First-principles data

| Compound | System | Functional | Remark | Result |
|---|---|---|---|---|
| pair of neutral H and B atoms in vacuum | lowest electronic state found, relative to the separate atoms | scalar-relativistic LDA | not checked against measurements | energy relative to the separated atoms at R = 0.05 Å 1126.9 eV; energy relative to the separated atoms at R = 0.07 Å 734.3 eV; energy relative to the separated atoms at R = 0.1 Å 453.3 eV; energy relative to the separated atoms at R = 0.125 Å 330.2 eV; energy relative to the separated atoms at R = 0.15 Å 252.7 eV; energy relative to the separated atoms at R = 0.2 Å 162.3 eV |
| pair of neutral Sc and Mo atoms in vacuum | lowest electronic state found, relative to the separate atoms | scalar-relativistic MP2 | not checked against measurements; less sure, as one determinant describes the pair poorly | energy relative to the separated atoms at R = 1.8 Å -0.519 eV; energy relative to the separated atoms at R = 2 Å -0.586 eV |
| isolated Zr⁰–Zr⁰ atom pair | lowest electronic state found, relative to the separate atoms | scalar-relativistic LDA | not checked against measurements | energy relative to the separated atoms at R = 0.3 Å 9800.5 eV; energy relative to the separated atoms at R = 0.4 Å 4652.2 eV; energy relative to the separated atoms at R = 0.45 Å 3331.0 eV; energy relative to the separated atoms at R = 0.5 Å 2375.0 eV; energy relative to the separated atoms at R = 0.6 Å 1304.6 eV; energy relative to the separated atoms at R = 0.7 Å 780.6 eV |
| isolated Cd⁰–Cd⁰ atom pair | lowest electronic state found, relative to the separate atoms | scalar-relativistic Hartree-Fock | not checked against measurements | energy relative to the separated atoms at R = 0.35 Å 8859.6 eV; energy relative to the separated atoms at R = 0.4 Å 6115.5 eV; energy relative to the separated atoms at R = 0.45 Å 4423.4 eV; energy relative to the separated atoms at R = 0.5 Å 3295.6 eV; energy relative to the separated atoms at R = 0.6 Å 1886.0 eV; energy relative to the separated atoms at R = 0.7 Å 1083.0 eV |
| an isolated pair of neutral Ne and Ge atoms | lowest electronic state found, relative to the separate atoms | scalar-relativistic r2SCAN | not checked against measurements | energy relative to the separated atoms at R = 1 Å 49.02 eV; energy relative to the separated atoms at R = 1.1 Å 29.73 eV; energy relative to the separated atoms at R = 1.2 Å 18.37 eV; energy relative to the separated atoms at R = 1.3 Å 11.58 eV; energy relative to the separated atoms at R = 1.4 Å 7.432 eV; energy relative to the separated atoms at R = 1.5 Å 4.848 eV |
| pair of neutral W and Bi atoms in vacuum | lowest electronic state found, relative to the separate atoms | scalar-relativistic Hartree-Fock | not checked against measurements | energy relative to the separated atoms at R = 1 Å 366.2 eV; energy relative to the separated atoms at R = 1.1 Å 238.6 eV |
| an isolated pair of neutral Zn and Cs atoms | lowest electronic state found, relative to the separate atoms | scalar-relativistic Hartree-Fock | not checked against measurements | energy relative to the separated atoms at R = 2.2 Å 4.568 eV; energy relative to the separated atoms at R = 2.4 Å 3.033 eV; energy relative to the separated atoms at R = 2.6 Å 2.071 eV; energy relative to the separated atoms at R = 2.8 Å 1.393 eV; energy relative to the separated atoms at R = 3 Å 0.917 eV; energy relative to the separated atoms at R = 3.25 Å 0.540 eV |
| pair of neutral Mn and Mo atoms in vacuum | lowest electronic state found, relative to the separate atoms | scalar-relativistic MP2 | not checked against measurements | energy relative to the separated atoms at R = 0.3 Å 7013.9 eV; energy relative to the separated atoms at R = 0.35 Å 4675.4 eV; energy relative to the separated atoms at R = 0.4 Å 3256.7 eV; energy relative to the separated atoms at R = 0.45 Å 2335.0 eV; energy relative to the separated atoms at R = 0.5 Å 1707.8 eV; energy relative to the separated atoms at R = 0.6 Å 962.5 eV |
| pair of neutral Kr and Ag atoms in vacuum | lowest electronic state found, relative to the separate atoms | scalar-relativistic PBE0 | not checked against measurements | energy relative to the separated atoms at R = 2.2 Å 1.493 eV; energy relative to the separated atoms at R = 2.4 Å 0.732 eV; energy relative to the separated atoms at R = 2.6 Å 0.371 eV; energy relative to the separated atoms at R = 2.8 Å 0.193 eV; energy relative to the separated atoms at R = 3 Å 0.100 eV |
| pair of neutral He and Bi atoms in vacuum | lowest electronic state found, relative to the separate atoms | scalar-relativistic r2SCAN | not checked against measurements | energy relative to the separated atoms at R = 0.35 Å 779.7 eV; energy relative to the separated atoms at R = 0.4 Å 554.2 eV; energy relative to the separated atoms at R = 0.45 Å 403.3 eV; energy relative to the separated atoms at R = 0.5 Å 300.2 eV |
| pair of neutral F and Br atoms in vacuum | lowest electronic state found, relative to the separate atoms | scalar-relativistic Hartree-Fock | not checked against measurements | energy relative to the separated atoms at R = 0.45 Å 881.4 eV; energy relative to the separated atoms at R = 0.5 Å 652.6 eV; energy relative to the separated atoms at R = 0.6 Å 381.3 eV; energy relative to the separated atoms at R = 0.7 Å 226.9 eV; energy relative to the separated atoms at R = 0.8 Å 131.7 eV; energy relative to the separated atoms at R = 0.9 Å 75.17 eV |
| pair of neutral He and Si atoms in vacuum | lowest electronic state found, relative to the separate atoms | scalar-relativistic PBE0 | not checked against measurements | energy relative to the separated atoms at R = 2 Å 0.189 eV; energy relative to the separated atoms at R = 2.2 Å 0.085 eV; energy relative to the separated atoms at R = 2.4 Å 0.032 eV; energy relative to the separated atoms at R = 2.6 Å 0.007 eV |
| pair of neutral Cu and Ge atoms in vacuum | lowest electronic state found, relative to the separate atoms | scalar-relativistic r2SCAN | not checked against measurements | energy relative to the separated atoms at R = 0.6 Å 804.5 eV; energy relative to the separated atoms at R = 0.7 Å 465.6 eV; energy relative to the separated atoms at R = 0.8 Å 276.9 eV; energy relative to the separated atoms at R = 0.9 Å 165.5 eV; energy relative to the separated atoms at R = 1 Å 96.73 eV; energy relative to the separated atoms at R = 1.1 Å 57.38 eV |
| pair of neutral Mg and Nb atoms in vacuum | lowest electronic state found, relative to the separate atoms | scalar-relativistic Hartree-Fock | not checked against measurements | energy relative to the separated atoms at R = 1.8 Å 5.810 eV; energy relative to the separated atoms at R = 2 Å 2.998 eV; energy relative to the separated atoms at R = 2.2 Å 1.550 eV; energy relative to the separated atoms at R = 2.4 Å 0.852 eV; energy relative to the separated atoms at R = 2.6 Å 0.394 eV |
| an isolated pair of neutral P and Ag atoms | lowest electronic state found, relative to the separate atoms | scalar-relativistic MP2 | not checked against measurements | energy relative to the separated atoms at R = 2 Å -0.977 eV; energy relative to the separated atoms at R = 2.2 Å -1.479 eV |
| pair of neutral Au and Hg atoms in vacuum | lowest electronic state found, relative to the separate atoms | scalar-relativistic r2SCAN | not checked against measurements | energy relative to the separated atoms at R = 0.45 Å 8231.8 eV; energy relative to the separated atoms at R = 0.5 Å 5718.5 eV; energy relative to the separated atoms at R = 0.6 Å 2991.2 eV; energy relative to the separated atoms at R = 0.7 Å 1684.3 eV; energy relative to the separated atoms at R = 0.8 Å 990.0 eV; energy relative to the separated atoms at R = 0.9 Å 602.9 eV |
| pair of neutral Kr and Ir atoms in vacuum | lowest electronic state found, relative to the separate atoms | scalar-relativistic CCSD(T) | not checked against measurements; lacks spin-orbit coupling, which matters here; less sure, as one determinant describes the pair poorly | energy relative to the separated atoms at R = 2.8 Å 0.216 eV |
| an isolated pair of neutral Ga and Pd atoms | lowest electronic state found, relative to the separate atoms | scalar-relativistic MP2 | not checked against measurements | energy relative to the separated atoms at R = 1.3 Å 35.79 eV; energy relative to the separated atoms at R = 1.4 Å 20.98 eV; energy relative to the separated atoms at R = 1.5 Å 11.65 eV; energy relative to the separated atoms at R = 1.6 Å 5.740 eV; energy relative to the separated atoms at R = 1.8 Å -0.234 eV; energy relative to the separated atoms at R = 2 Å -2.287 eV |
| pair of neutral Te and Ba atoms in vacuum | lowest electronic state found, relative to the separate atoms | scalar-relativistic CCSD(T) | not checked against measurements | energy relative to the separated atoms at R = 1.6 Å 40.80 eV; energy relative to the separated atoms at R = 1.8 Å 20.04 eV; energy relative to the separated atoms at R = 2 Å 8.830 eV; energy relative to the separated atoms at R = 2.2 Å 2.494 eV; energy relative to the separated atoms at R = 2.4 Å -0.808 eV; energy relative to the separated atoms at R = 2.6 Å -2.382 eV |
| an isolated pair of neutral Mo and Re atoms | lowest electronic state found, relative to the separate atoms | scalar-relativistic r2SCAN | not checked against measurements | energy relative to the separated atoms at R = 0.35 Å 10528.0 eV; energy relative to the separated atoms at R = 0.4 Å 7216.2 eV; energy relative to the separated atoms at R = 0.45 Å 5040.1 eV; energy relative to the separated atoms at R = 0.5 Å 3549.5 eV; energy relative to the separated atoms at R = 0.6 Å 1886.9 eV; energy relative to the separated atoms at R = 0.7 Å 1078.5 eV |
| an isolated pair of neutral Te and Tl atoms | lowest electronic state found, relative to the separate atoms | scalar-relativistic Hartree-Fock | not checked against measurements; lacks spin-orbit coupling, which matters here | energy relative to the separated atoms at R = 2 Å 4.590 eV; energy relative to the separated atoms at R = 2.2 Å 1.086 eV; energy relative to the separated atoms at R = 2.4 Å -0.394 eV |
| an isolated pair of neutral Se and Pt atoms | lowest electronic state found, relative to the separate atoms | scalar-relativistic PBE0 | not checked against measurements; lacks spin-orbit coupling, which matters here | energy relative to the separated atoms at R = 1.8 Å -0.647 eV; energy relative to the separated atoms at R = 2 Å -3.365 eV |
| pair of neutral Ni and In atoms in vacuum | lowest electronic state found, relative to the separate atoms | scalar-relativistic LDA | not checked against measurements | energy relative to the separated atoms at R = 0.3 Å 8578.2 eV; energy relative to the separated atoms at R = 0.35 Å 5767.6 eV; energy relative to the separated atoms at R = 0.4 Å 4012.6 eV; energy relative to the separated atoms at R = 0.45 Å 2893.2 eV; energy relative to the separated atoms at R = 0.5 Å 2083.1 eV; energy relative to the separated atoms at R = 0.6 Å 1094.5 eV |
| pair of neutral Fe and Hf atoms in vacuum | lowest electronic state found, relative to the separate atoms | scalar-relativistic LDA | not checked against measurements | energy relative to the separated atoms at R = 0.3 Å 10240.4 eV; energy relative to the separated atoms at R = 0.35 Å 6786.4 eV; energy relative to the separated atoms at R = 0.4 Å 4579.6 eV; energy relative to the separated atoms at R = 0.45 Å 3170.4 eV; energy relative to the separated atoms at R = 0.5 Å 2256.1 eV; energy relative to the separated atoms at R = 0.6 Å 1206.4 eV |
| pair of neutral Mg and Sn atoms in vacuum | lowest electronic state found, relative to the separate atoms | scalar-relativistic LDA | not checked against measurements | energy relative to the separated atoms at R = 1.8 Å 4.235 eV; energy relative to the separated atoms at R = 2 Å 1.235 eV; energy relative to the separated atoms at R = 2.2 Å -0.316 eV; energy relative to the separated atoms at R = 2.4 Å -1.035 eV |
| pair of neutral Mg and Ba atoms in vacuum | lowest electronic state found, relative to the separate atoms | scalar-relativistic Hartree-Fock | not checked against measurements | energy relative to the separated atoms at R = 0.2 Å 11547.4 eV; energy relative to the separated atoms at R = 0.25 Å 7135.4 eV; energy relative to the separated atoms at R = 0.3 Å 4756.2 eV; energy relative to the separated atoms at R = 0.35 Å 3288.3 eV; energy relative to the separated atoms at R = 0.4 Å 2318.3 eV; energy relative to the separated atoms at R = 0.45 Å 1682.4 eV |
| an isolated pair of neutral Ne and Hg atoms | lowest electronic state found, relative to the separate atoms | scalar-relativistic ωB97M-V | not checked against measurements | energy relative to the separated atoms at R = 1.2 Å 44.09 eV; energy relative to the separated atoms at R = 1.3 Å 28.84 eV; energy relative to the separated atoms at R = 1.4 Å 19.03 eV; energy relative to the separated atoms at R = 1.5 Å 12.69 eV; energy relative to the separated atoms at R = 1.6 Å 8.552 eV; energy relative to the separated atoms at R = 1.8 Å 4.005 eV |
| pair of neutral Mg and Ca atoms in vacuum | lowest electronic state found, relative to the separate atoms | scalar-relativistic MP2 | not checked against measurements | energy relative to the separated atoms at R = 0.9 Å 105.0 eV; energy relative to the separated atoms at R = 1 Å 75.25 eV; energy relative to the separated atoms at R = 1.1 Å 53.14 eV; energy relative to the separated atoms at R = 1.2 Å 37.22 eV; energy relative to the separated atoms at R = 1.3 Å 26.27 eV; energy relative to the separated atoms at R = 2 Å 4.967 eV |
| pair of neutral S and Os atoms in vacuum | lowest electronic state found, relative to the separate atoms | scalar-relativistic PBE0 | not checked against measurements | energy relative to the separated atoms at R = 0.3 Å 7127.4 eV; energy relative to the separated atoms at R = 0.35 Å 4773.7 eV; energy relative to the separated atoms at R = 0.4 Å 3307.1 eV; energy relative to the separated atoms at R = 0.45 Å 2334.9 eV; energy relative to the separated atoms at R = 0.5 Å 1678.7 eV; energy relative to the separated atoms at R = 0.6 Å 925.0 eV |
| an isolated pair of neutral Cl and Ni atoms | lowest electronic state found, relative to the separate atoms | scalar-relativistic r2SCAN | not checked against measurements | energy relative to the separated atoms at R = 1.1 Å 34.76 eV; energy relative to the separated atoms at R = 1.2 Å 20.69 eV; energy relative to the separated atoms at R = 1.3 Å 11.47 eV; energy relative to the separated atoms at R = 1.4 Å 5.422 eV; energy relative to the separated atoms at R = 1.5 Å 1.522 eV; energy relative to the separated atoms at R = 1.6 Å -0.930 eV |
| pair of neutral Be and Os atoms in vacuum | lowest electronic state found, relative to the separate atoms | scalar-relativistic r2SCAN | not checked against measurements | energy relative to the separated atoms at R = 0.15 Å 8885.9 eV; energy relative to the separated atoms at R = 0.2 Å 4894.1 eV; energy relative to the separated atoms at R = 0.25 Å 2979.8 eV; energy relative to the separated atoms at R = 0.3 Å 1949.1 eV; energy relative to the separated atoms at R = 0.35 Å 1328.1 eV; energy relative to the separated atoms at R = 0.4 Å 927.2 eV |
| pair of neutral Rh and Pb atoms in vacuum | lowest electronic state found, relative to the separate atoms | scalar-relativistic ωB97M-V | not checked against measurements; lacks spin-orbit coupling, which matters here | energy relative to the separated atoms at R = 1.8 Å 6.668 eV; energy relative to the separated atoms at R = 2 Å 0.631 eV; energy relative to the separated atoms at R = 2.2 Å -1.539 eV; energy relative to the separated atoms at R = 2.4 Å -2.205 eV |